Calculated properties

According to harmonic transition-state theory on rev-vdW-DF2, the reaction SiH* → H* + Si* on Si-terminated Mo3Si(110) (remark: this method missed its lab check on barriers) has a log10 of the forward rate coefficient in s⁻¹ at 200 °C of 10.3, a log10 of the forward rate coefficient in s⁻¹ at 300 °C of 10.8, a log10 of the forward rate coefficient in s⁻¹ at 400 °C of 11.1 and a lg(k_rev/s⁻¹) at 300 °C, site-normalised, unit coverages of 10.9.
At the r2SCAN+rVV10 level, an O atom (in Cl3GaHHfO2; bonded to H and Ga; accepting an H bond from O) of the adsorbed product of the step Ga-O-H* + HfCl4 → Ga-O-HfCl3* + HCl (earlier: GaMe3 binds at O-H and loses Me as CH4, then H2O replaces the grafted group's Me with OH, releasing CH4 (twice)) on α-cristobalite SiO2(101) with 4.9 single silanols per nm² (coverage 0.61 per nm²) (remark: the product may have lower forms) shows a d_O-H of 0.96 Å, a d_O-Ga of 1.79 Å, a H···acceptor distance of the hydrogen bond accepted from O of 1.83 Å and a height relative to the topmost heavy atom of the surface before adsorption of 1.6 Å.
At the PBEsol ΔSCF on r2SCAN geometries level, a Ta atom (bonded to 5 N at 2.08 to 2.24 Å; in the electrode's outer plane) in a stack of amorphous SiO2 sandwiched between TaN(001) electrodes with 4.0 additional O atoms/nm² (remark: atoms' shifts narrowly missed their lab check; one small model of the interface) shows an EB^F(Ta 4f, solid) − EB^V(Ta 4f, TaF5 gas) of -11.26 eV, a Ta 4f binding energy shift relative to the average peak position in the electrode interior of 0.09 eV, an initial-state contribution to the Ta 4f core-level shift relative to the mean line inside the electrode of 0.08 eV and a Ta 4f final-state shift (screening part only) relative to the electrode-interior mean of 0.01 eV.
At the DFT-PBEsol level, monoclinic (P21/c) HfO2 with Be on 3.12% of the cation sites and compensating vacancies on 1.56% of the O sites (clamped to the polar phase's (111) plane at 0% biaxial strain, in its own lowest orientation, one quasi-random Hf31BeO63 cell) (remark: not checked against measurements; the monoclinic phase is strongly distorted) shows a shortest pseudocubic lattice parameter of 5.054 Å, an intermediate pseudocubic lattice constant of 5.149 Å and a longest pseudocubic lattice constant of 5.378 Å.
According to r2SCAN on r2SCAN+rVV10 geometries, an N atom (in C8H24N4Ta; bonded to 2 C and Ta) of the adsorbed product of the step Ta(NMe2)5 → Ta(NMe2)4* + NMe2* on adsorbate-free Mo (110) facet (adsorbate coverage of 0.89 per nm²) (remark: the product may have lower forms; the hole is probably overscreened in this small cell; a charge-transfer final state, so the main line may lie higher) has a Bader charge of N with the core hole (hole charge included) of -1.18 e and an extra electrons in the adsorbate's Bader volumes with the core hole relative to the ground state (overestimate of charge transfer) of 0.88.
According to DD-r2SCAN, the complex formed by a substitutional N impurity at the As site and an As-site vacancy in GaAs (ground-state configuration in each charge state) has a V_rel (q = -1, EF = VBM) of -51.8 Å³, a ΔV_rel (q = -1, EF = EC) of -69.9 Å³, a minimum dE_f/dε over defect orientations for biaxial tensile strain in the (001) plane, q = -1, EF at the VBM of 173 meV/%, a maximum dE_f/dε over defect orientations for biaxial tensile strain in the (001) plane, q = -1, EF at the VBM of 461 meV/%, a minimum ∂E_form/∂ε over orientations, uniaxial tension along [110] with lateral relaxation, charge state -1, Fermi level at Ev of 72 meV/% and a maximum strain derivative of the defect formation energy over orientations, uniaxial tension along [110], charge state -1, Fermi level at the VBM of 227 meV/%.
According to PBE0-D3(BJ), gaseous W(C2Me2)(CO)5 (C2Me2: 2-butyne) has an electric dipole moment of 4.57 D, a HOMO level of -6.07 eV, a calculated HOMO–LUMO gap of 4.40 eV, an E_ZPVE of 335.7 kJ/mol, a standard molar entropy at 298 K of 572 J/(mol K) and a calculated harmonic wavenumber of the strongest IR absorption band of 2056 cm-1.
At the hybrid DFT (HSE06) level, a substitutional Sb impurity at the Al site in alpha-Al2O3 (charge -3, spin 1/2, about C1 symmetry, nucleus: O with 4 Al at 1.86 to 2.06 Å, 2.92 Å from the atom with the most spin) (remark: this charge is never the stable one) shows a ¹⁷O A-tensor eigenvalue of smallest magnitude of -34.3 MHz, an intermediate-magnitude principal value of the ¹⁷O hyperfine tensor of -35.1 MHz, a principal component of A(¹⁷O) with the largest absolute value of -52.8 MHz and a core-polarisation term of the isotropic ¹⁷O HFCC of 3.77 MHz.
According to DFT (r2SCAN), an In atom (bonded to 6 O; 3.40 Å from the defect) at an O vacancy holding two H (charge 0; as two H on metals; the missing O was bonded to 2 In and 1 Zn; nearest metals In at 2.1 Å, In at 2.1 Å, Zn at 2.2 Å, In at 3.2 Å and Zn at 3.2 Å) in amorphous In-Ga-Zn-O (In:Ga:Zn = 5:1:3) (remark: not checked against measurements; a learned potential made the glass; with the core hole its sign may differ) has an initial-state In 1s binding energy relative to the average for indium in the defect-free film of -0.28 eV and an In 1s BE shift (initial state only, same atom, defective minus pristine) of -0.08 eV.
According to r2SCAN+rVV10, the reaction Sn(acnac)* + Hacnac(g) → Sn(acnac)2* + H* (on O) (acnac = 4-iminopent-2-en-2-olate) at a top Sn atom (originally bonded to 5 O) on adsorbate-free rutile-type SnO2(110) (cell area 1.29 nm²) (remark: not checked against measurements; a state may be metastable; sensitive to the slab's thickness) has a ΔE_rxn for the ligand-uptake step of -0.20 eV.
According to rev-vdW-DF2, CNH2 on Al/Ir-terminated IrAl(110) has a total net Bader charge summed over the adsorbate atoms of -0.19 e, an adsorbate-induced work function change, one adsorbate per 1.02 nm² of -0.96 eV and a highest unscaled harmonic adsorbate frequency ω_max of 3509 cm-1.
According to scalar-relativistic r2SCAN, an isolated system of one neutral oxygen atom and one neutral phosphorus atom (lowest electronic state found, classical scattering, repulsive part of the potential, P projectile on a stationary O target, lab-frame energy) (remark: not checked against measurements) has a Sn(E = 294 eV) of 266 eV Å², a Sn(E = 881 eV) of 445 eV Å², a Sn(E = 2936 eV) of 611 eV Å² and a Sn(E = 8808 eV) of 726 eV Å².
According to LAK on r2SCAN geometries, a Ga atom (bonded to 4 O at 1.79 to 1.90 Å) in amorphous In-Ga-Zn-O (In:Ga:Zn = 1:1:4) (defect-free, melt-quenched sample 4) (remark: such values missed their lab check; a learned potential made the glass; the sign means little, as η is near 1) has a gallium-71 quadrupolar coupling C_Q of 14.4 MHz.
According to DFT (LDA), rutile TiO2 with 2 Y_Ti and 1 V_O per 8-f.u. cell (lowest-energy ordering found, stress-free Imm2 structure, ideal rutile setting with a ≤ b, clamped single-domain response at 0 K) (remark: the same calculation in r2SCAN+rVV10 missed its lab check; undoped rutile TiO2 comes out much too soft) has a Tr(ε_static)/3 of 32.5, a total (electronic + ionic) dielectric constant along a of 28.9, a static relative permittivity along the b axis of 28.9 and a static relative permittivity along the c axis of 39.6.
According to r2SCAN with semicore states, an O atom (bonded to 2 Ga and 1 Zn at 1.85 to 1.94 Å) in melt-quenched amorphous InGaZnO4 (quench rate 270 K/ps) (defect-free, melt-quenched sample 6) (remark: such values missed their lab check; a learned potential made the glass) has a C_Q(¹⁷O) of 5.09 MHz.
At the CCSD(T)//ωB97X-D3(BJ) level, the polar dissociation of an isolated BClI molecule to BI⁺ and Cl⁻ by electron impact (remark: not checked against measurements) shows a thermochemical threshold at 0 K of 9.28 eV.
According to PBEsol + spin-orbit coupling + a Boltzmann-Landauer line model, a polycrystalline fcc Ir BEOL interconnect line with a 2 nm non-conducting liner (aspect ratio 2, 295 K, diffuse walls, grain length = line width) (remark: not checked against measurements; some of the line model's inputs missed their lab checks) has a resistance per unit length for a 10 nm wide trench of 1810 Ω/μm, a resistance per unit length for a 15 nm wide trench of 420 Ω/μm, a resistance per unit length for a 20 nm wide trench of 171 Ω/μm and a resistance per unit length for a 50 nm wide trench of 15.1 Ω/μm.
At the DFT (r2SCAN) level, the (32-53) twin boundary in WC-type WC (remark: not checked against measurements) shows a work of separation of 4.86 J/m².
According to transition-state theory on optB88-vdW//r2SCAN+rVV10, bis(cyclopentadienyl)cobalt adsorbed on a full inhibitor layer of bis(dimethylamino)dimethylsilane (bound by SiMe2(NMe2)2 → SiC6H17N2* + ½ H2; 0.7 per nm²) on bare (0001) face of cobalt (supercell area of 1.47 nm²) (remark: not checked against measurements; with estimated vibrations) has an activation energy of non-dissociative desorption at 250 °C (Arrhenius) of 1.07 eV, a log10[k_des,mol (s⁻¹)] at 150 °C of 3.7, a log10[k_des,mol (s⁻¹)] at 250 °C of 6.1 and a log10[k_des,mol (s⁻¹)] at 350 °C of 7.8.
According to rev-vdW-DF2//r2SCAN+rVV10, the reaction Ni* + CH3COOH(g) → Ni(CH3COO)* + H* (on O) at a top Ni atom (originally bonded to 5 O) on bare NiO(100) surface (cell area 1.38 nm²) (remark: not checked against measurements) has a ΔE_rxn for the ligand-uptake step of -1.25 eV.
According to r2SCAN on r2SCAN+rVV10 geometries, a C atom (in C3H6O2; bonded to 3 H and C) of reacted EtCOOH (inserted into a surface Si-Si bond) on Si(100)-(2×1):Cl with Cl–Si–Si–Cl dimers (adsorbate coverage of 0.85 per nm²) (remark: other products may be lower) has a Q_Bader of C (ground state) of -0.03 e, a Bader charge of C with the core hole (hole charge included) of -1.11 e and an extra electrons in the adsorbate's Bader volumes with the core hole relative to the ground state (overestimate of charge transfer) of 0.17.
At the ωB97X-D3(BJ) level, the gas-phase reaction HfCl4 + C6H5OH → Hf(OC6H5)Cl3 + HCl (second reactant: a molecular model of a phenolic hydroxyl; surface modeled: an oxidised carbon mask, or a resist) shows a bond length r(Hf–Cl) (reactant 1, reacting bond) of 2.31 Å, a Mayer's bond order for the reacting hafnium-chlorine bond in the first-listed reactant of 1.17, a Hf partial charge in the first reactant (Hirshfeld scheme) of 0.66 e, a bond distance d(H–O) (reactant 2, reacting bond) of 0.96 Å and a H–O Mayer bond order in the second reactant (reacting bond) of 0.96.
According to RPBE, Si at the Cu(111)/TaN(0001) coincidence interface with N-terminated WC-type TaN (one solute atom per 0.66 nm², with TaN strained -0.6% and -0.6% to fit a 4:3 surface-cell match at 30° rotation) (remark: not checked against measurements; an idealized interface, with no sites tried inside the TaN) has a min E_seg vs. substitutional solute in bulk Cu (E_seg < 0: segregation favored) of -0.48 eV.
At the PW6B95-D3(BJ)//ωB97X-D3(BJ) level, the gas-phase reaction HfCp2Cl2 + cyclo[CH2SiH2CH2SiH2] → Hf(CH2SiH2CH2SiH2Cl)Cp2Cl (second reactant: a molecular model of a carbosilane ring of two Si; surface modeled: a low-k organosilicate) (remark: not checked against measurements; another of the model's groups binds in the highest saddle, which may lie too low) shows a H(TS) − H(separated reactants) at 298 K on the singlet (S = 0) surface of 142.3 kJ/mol.
At the ωB97M-V//ωB97X-D3(BJ) level, the gas-phase dissociation GaMe3(NH3)⁻ (in loosely held pieces) → GaMe3⁻ + NH3 (remark: not checked against measurements; the ion is at best metastable; a dipole-bound anion wouldn't show in this basis) shows a D(0 K) of 0.18 eV.
At the DFT (r2SCAN) level, substitutional C on the O site plus added H near the a-SiO2/a-InGaZnO4 heterointerface (interface model 2) (1.7 angstroms inside the SiO2 (amorphous) from interface 1) (remark: one site in one model; the passivant doesn't stay bonded at the defect; includes a wider rearrangement of the stack; not checked against measurements) shows an Eb (positive if bound) vs. interstitial H 5.0 Å into amorphous SiO2, EF at the valence band maximum of amorphous InGaZnO4 of 0.30 eV.
At the HSE06-D3(BJ)//r2SCAN+rVV10 level, the reaction [C6H4N3]* + MoCl5 → Cl* + [C6H4N3]MoCl4 at a full inhibitor layer of benzotriazole (bound by benzotriazole + NH2* → C6H4N3* + NH3; 3.4 per nm²), less one molecule per cell, on amorphous Si3N4 with surface densities of 4.3 NH2 and 4.3 NH per nm² (supercell area of 1.16 nm²) (remark: not checked against measurements; its edge-sharing tetrahedra may be unusually reactive; one patch of a glass that a learned potential made; the slab has a lower form) shows an apparent barrier (transition state vs. separated reactants) of -0.26 eV, an activation energy from the adsorbed state of 1.18 eV, a final-state energy with products adsorbed, relative to reactants at infinite separation of -0.88 eV and an overall energy change of reaction from isolated reactants to isolated products of 0.29 eV.
At the a collision-limit estimate on r2SCAN-D4//PBE0-D3(BJ) with Lindemann falloff level, the gas-phase reaction CH3C(CH2)CH3 → CH3C(CH2)CH2 + H (remark: not checked against measurements) shows a log10 of the upper limit to the rate constant in s⁻¹ at 300 °C in 100 Pa of N2 of -13.8.
According to optB88-vdW//rev-vdW-DF2, the reaction HF* → F* + H* on Ru(0001) precovered with 9.8 F per nm² (1.02 nm² cell) (remark: the same calculation in rev-vdW-DF2 missed its lab check on clean surfaces' barriers; the barrier may be too high, as the path starts above the reactants' lowest state; the layer rearranges into a higher form than its reference, and a lower one may exist) has an activation energy of the reverse reaction from the separately adsorbed products of 1.15 eV and a transition-state energy relative to the gas-phase reactant of 0.86 eV.
According to r2SCAN with a full core hole, an O atom (neighbours Ga at 1.81 Å (which has 5 O), In at 2.13 Å (6 O), In at 2.18 Å (6 O)) in amorphous In-Ga-Zn-O (In:Ga:Zn = 3:1:1) (defect-free quenched configuration #1, spectral broadening 1 eV, measured ZnO peak used as the energy calibration standard) (remark: such values missed their lab check; a learned potential made the glass) has an O K-edge absorption onset at a cross section of 0.25 Mb of 532.21 eV, a centroid energy of the O K-edge absorption spectrum between 528 and 548 eV of 538.16 eV, a position of the 1st of 2 absorption peaks at the O K edge of 534.3 eV and an O K-edge photoabsorption peak location (no. 2 of 2) of 537.8 eV.
At the DFT (r2SCAN) level, Zr substituting for Si at the (0001) single Shockley-type stacking fault, (4,2) in Zhdanov notation, in SiC [No. 186] (polytype 6H, Zhdanov numbers along the outward normal of the Si face, net charge 0) (remark: not checked against measurements) shows a ΔE_seg (site adjacent to the fault plane, nearest position, negative = segregation favored) of 0.204 eV and a minimum segregation energy among sites near the fault, negative if attractive of -0.012 eV.
According to B3LYP-D4/C-PCM, the second intermediate in the aqueous cleavage of the Si-N bond of Si(NH2)F2-NH2 (a cluster model of silicon nitride) by HF (3 further explicit waters, etchant at 1 mol/L, associative path; at this point: adduct) has a r(Si–N_leaving) of 1.731 Å, a new Si–O bond length of 1.667 Å and an angle θ between the newly formed bond and the bond to the leaving group (LG) of 123 °.